First-principles data

Q: What does GGA-PBEsol give for Ag substituting for Ni in HfNiSi2 (P4/nmm) (1 in 8)?
A: The substitution energy is 2.0 eV.